DFT results

With r²SCAN, we obtain for the recoil ejection of Al from the surface of initially bare Al(111), then modified (added O: 10.9 per nm²) (kick along the outward normal to the Al atom, which has 9 Al-Al and 3 Al-O bonds to the surface and lies 0.68 Å below the highest atom, 0.83 nm² cell at 0 K) (remark: this method missed its lab check on differences between elements' cohesive energies) a vertical dissociation energy for removing a neutral aluminum atom at fixed geometry of 8.03 eV.
With HISS + one-dimensional multiphonon theory with HSE06 coupling, we obtain for Te on O's site in wurtzite ZnO in P63mc (net spin 0 μB at charge +6 and 1 μB at charge +5) (remark: the same atoms are lower as another defect; it has rearranged away from the named sites; one charge is never the lowest (negative U); an unsure charge correction; one vibration describes it poorly; from an extrapolated curve; other routes probably dominate; such values missed their lab check badly, and real capture can be far faster) a σ_n (direct multiphonon, 300 K, q = +6) of 1.2e-16 cm².